{"compound": "surface-hydroxylated (0001) α-Al2O3 (areal density of bridging OH = 15.3 nm⁻²)", "system": "surface O atom (bonded to 2 Al, and to Si of the adsorbate; accepting an H bond from O; 0.1 Å above the adsorbate-free surface's top heavy atom) beside the adsorbed product of the step O-H* + SiH2(NEt2)2 → O-SiH2(NEt2)* + HNEt2, at a coverage of 0.73/nm²", "method": "r2SCAN+rVV10", "remark": "the product may have lower forms", "shortest O–Al bond length [Å]": 1.84, "maximum O–Al bond length [Å]": 2.01, "oxygen–silicon bond distance to the adsorbate [Å]": 1.63, "H···A distance as acceptor A in O–H···A [Å]": 2.22}